Computed values

WRu₃ [Imm2]
functional: TPSS
calculated bandgap energy: 0.0 eV